Simulation summary

crystal	space group	functional	remark	result
Cu2PtGa	P4/mmm	r2SCAN	-	formation energy from the elements -0.34 eV/atom
Cs4SrBr6	R-3c	r²SCAN+rVV10	-	crystallographic density Dx 3.92 g/cm3; energy above the convex hull of competing phases 11 meV/atom; atomization energy per atom 3.43 eV/atom
In₆Se₃S₂	R3̄m, rhombohedral	HSE06	-	computed Eg 0.00 eV
Y₇SbS₅	Cmcm, orthorhombic	r²SCAN+rVV10	-	formation energy from the elements -2.00 eV/atom
SrCaI4	P2/m	r²SCAN+rVV10	-	mean atomic volume 42.7 Å³/atom
OsGd₂	P2₁/m, monoclinic	r²SCAN+rVV10	-	mean atomic volume 23.9 Å³/atom
ordered Ba₀.₅Ca₀.₅CO₃	P2₁/m, monoclinic	r²SCAN+rVV10	-	STH level depth 2.03 eV; STH binding energy 0.80 eV
PdCd₇Cu₁₆O₃₂	I4̄, tetragonal	r²SCAN+U	the magnetic order is undecided	max. atomic moment 0.31 μB; μ_0M_s 0.01 T; absolute DOS spin polarization at EF 59 %; energy by which FM order is favored over the best competing order 0.0 meV per magnetic atom